An O atom (bonded to 1 In and 2 Ga; 3.72 Å from the defect) at interstitial H (charge -1; as a hydroxyl; nearest metals Zn at 2.5 Å, In at 2.5 Å, In at 2.6 Å, Zn at 2.6 Å and In at 3.6 Å) in low-density amorphous structure of InGaZnO4 at 5.24 grams per cubic centimetre was studied in r2SCAN (remark: such values missed their lab check; a learned potential made the glass; metals trap two of the electrons, and in HSE06 such forms are almost never as stable as charge +1; includes a lasting rearrangement of the glass), where its ¹⁷O C_Q equals -5.38 MHz and its EFG tensor asymmetry equals 0.82.